Within HSE06, the titanium telluride Ti₃Te₄ in C2/m is found to have an electronic DOS in a window of about ±0.2 eV centered on the Fermi energy of 0.448 states/eV per atom. The (001) surface of Ni6AuZn5 in P2/m (18.7 Å film) was studied in r2SCAN, where its electronic DOS in a window of about ±0.2 eV centered on the Fermi energy equals 0.421 states/eV per atom. Within HSEsol, the (001) facet of Mn-Ir compound MnIr₄ in I4/m (7.6 Å thick) (remark: not the ground state) is found to have an electronic DOS in a window of about ±0.2 eV centered on the Fermi energy of 0.601 states/eV per atom, a spin polarisation of the electronic states near the Fermi level of 24.11 % and a highest spin magnetic moment among all atomic sites of 4.490 μB. Within SOGGA, a (010) film of Sc3Sb2Te (about 12 Å thick ({110} on the underlying cubic axes), with Nb for the outermost Sb) is found to have an electronic DOS in a window of about ±0.2 eV centered on the Fermi energy of 1.486 states/eV per atom. Within PBEsol, the (10-10) surface of V4Cr2Mn3 in P-3m1 (13.9 Å film) is found to have an electronic DOS in a window of about ±0.2 eV centered on the Fermi energy of 0.781 states/eV per atom. Within r²SCAN+SOC, the (100) surface of Sc5GeSe5 in C2/m (17.1 Å film) is found to have an electronic DOS in a window of about ±0.2 eV centered on the Fermi energy of 0.346 states/eV per atom. The (10-10) surface of LaScPd2Ga2 in P-3m1 (15.4 Å film) was studied in vdW-DF, where its electronic DOS in a window of about ±0.2 eV centered on the Fermi energy equals 0.826 states/eV per atom. the Au-Cu-In compound AuCuIn₄ in P4/mmm was studied in r²SCAN+D4, where its electronic DOS in a window of about ±0.2 eV centered on the Fermi energy equals 0.322 states/eV per atom. Within r²SCAN+D3(BJ)-ATM, RbAgInCl6 in C2 is found to have an electronic DOS in a window of about ±0.2 eV centered on the Fermi energy of 0.602 states/eV per atom. Within r2SCAN, the (010) facet of palladium bismuth arsenide Pd₄BiAs₃ in Imm2 (12.0 Å thick) is found to have an electronic DOS in a window of about ±0.2 eV centered on the Fermi energy of 0.511 states/eV per atom. The (001) facet of Sb₅Se₈ in F-43m (17.5 Å thick) was studied in HSE06 (remark: doubtful: the cells may differ in a second way, such as a distortion that only some of them made, so their differences needn't come from the stated change), where its electronic DOS in a window of about ±0.2 eV centered on the Fermi energy equals 0.192 states/eV per atom. Within PBEsol, the (100) facet of Au-Al compound AuAl₈ in I4/mmm (8.5 Å thick) (remark: doubtful) is found to have an electronic DOS in a window of about ±0.2 eV centered on the Fermi energy of 0.394 states/eV per atom. Within r2SCAN, LaRu₂GeN in Cmcm is found to have an electronic DOS in a window of about ±0.2 eV centered on the Fermi energy of 0.451 states/eV per atom. Within PBEsol, the (010) surface of eta-AuSn4 in Ccce (17.6 Å film) (remark: doubtful) is found to have an electronic DOS in a window of about ±0.2 eV centered on the Fermi energy of 0.498 states/eV per atom. Within r2SCAN, a (110) film of PdAu8 (about 12 Å thick ({100} on the underlying cubic axes)) (remark: doubtful) is found to have an electronic DOS in a window of about ±0.2 eV centered on the Fermi energy of 0.261 states/eV per atom. The (11-20) surface of In3GaTe4 in R-3m (6.4 Å film) was studied in PBEsol, where its electronic DOS in a window of about ±0.2 eV centered on the Fermi energy equals 0.253 states/eV per atom. The (11-20) facet of titanium cobalt nickel silicide Ti₂Co₂NiSi₄ in P-3m1 (5.7 Å thick) was studied in HSE06, where its electronic DOS in a window of about ±0.2 eV centered on the Fermi energy equals 0.331 states/eV per atom. Within WC, the Pd-Zn-In compound Pd₃ZnIn₂ in P4/mmm is found to have an electronic DOS in a window of about ±0.2 eV centered on the Fermi energy of 0.360 states/eV per atom. Within r2SCAN, the La-Sc-Zn compound LaScZn₂ in P4/mmm is found to have an electronic DOS in a window of about ±0.2 eV centered on the Fermi energy of 0.990 states/eV per atom and an average v_F of 2.790 10⁵ m/s. Within HSE06, the (110) facet of Y-Pd-Sn compound YPd₂Sn in Fm-3m (4.7 Å thick) (remark: doubtful) is found to have an electronic DOS in a window of about ±0.2 eV centered on the Fermi energy of 0.408 states/eV per atom. Within HSE12, Ti₂NbCN₂ in I4/mmm is found to have an electronic DOS in a window of about ±0.2 eV centered on the Fermi energy of 0.255 states/eV per atom. InGa₂N₂As in Imm2 was studied in MS-B86bl, where its electronic DOS in a window of about ±0.2 eV centered on the Fermi energy equals 0.117 states/eV per atom. Within PBEsol, the (010) facet of iridium telluride IrTe₅ in C2/m (4.1 Å thick) (remark: doubtful) is found to have an electronic DOS in a window of about ±0.2 eV centered on the Fermi energy of 0.317 states/eV per atom. the Fe-Pt-Cu compound FePtCu₂ in P4mm was studied in v2-sregTM, where its electronic DOS in a window of about ±0.2 eV centered on the Fermi energy equals 0.555 states/eV per atom, its average v_F equals 4.802 10⁵ m/s, its spin polarisation of the electronic states near the Fermi level equals -38.52 % and its highest spin magnetic moment among all atomic sites equals 2.829 μB. Within HSE06, the (10-11) facet of scandium cobalt germanide ScCo₆Ge₆ in P6/mmm (3.8 Å thick) is found to have an electronic DOS in a window of about ±0.2 eV centered on the Fermi energy of 0.376 states/eV per atom. the Ba-Pd-Cu compound Ba₃Pd₂Cu₂ in C2/m was studied in r²SCAN+SOC, where its electronic DOS in a window of about ±0.2 eV centered on the Fermi energy equals 0.362 states/eV per atom. Within PBEsol, the (100) surface of La2Rh2Au in P4/mbm (3.7 Å film) is found to have an electronic DOS in a window of about ±0.2 eV centered on the Fermi energy of 0.662 states/eV per atom. PbTe3 in P4/nmm was studied in PBEsol, where its electronic DOS in a window of about ±0.2 eV centered on the Fermi energy equals 0.512 states/eV per atom. The (010) facet of titanium tungsten nickel silicide TiWNi₂Si₂ in P2₁/m (7.2 Å thick) was studied in PBEsol, where its electronic DOS in a window of about ±0.2 eV centered on the Fermi energy equals 0.894 states/eV per atom. Within PBEsol, hcp gold is found to have an electronic DOS in a window of about ±0.2 eV centered on the Fermi energy of 0.306 states/eV per atom and an average v_F of 12.21 10⁵ m/s. Within r²SCAN+SOC, the (0001) facet of In₂Se (indium(I) selenide) in P6₃/mmc (16.9 Å thick) is found to have an electronic DOS in a window of about ±0.2 eV centered on the Fermi energy of 0.290 states/eV per atom. Within PBEsol, a nanosheet of 1T-titanium ditelluride (3-layer slab) is found to have an electronic DOS in a window of about ±0.2 eV centered on the Fermi energy of 0.482 states/eV per atom.